Computed values

Q: What does optB88-vdW//rev-vdW-DF2 give for the reaction O3* → O2* + O* on Ir(111) precovered with 1.9 acac per nm² (1.61 nm² cell, acac: acetylacetonate) (remark: the same calculation in rev-vdW-DF2 missed its lab check on clean surfaces' barriers; an adsorbed state may be short-lived; no saddle was found on the path)?
A: The maximum energy along the proposed path relative to the separately adsorbed products is 2.31 eV.